Computed values

Pt$_5$Cu$_6$Zn(001) surface [Immm], d$_{slab}$ = 11.4 Å | DFT-PBEsol | surface energy 2.1 J/m²
TaCoCuAl [F-43m], (110) surface, 4.2 Å film | EAM (force field) | surface energy 1.5 J/m²
CrNi$_5$(10-10) surface [P-62m], d$_{slab}$ = 3.7 Å | HISS (remark: doubtful: it includes the strain energy of another functional's geometry) | surface energy 1.2 J/m²
Hf$_3$P(010) surface [Cmcm], d$_{slab}$ = 15.4 Å | SOGGA (remark: doubtful: it includes the strain energy of another functional's geometry) | surface energy 2.2 J/m²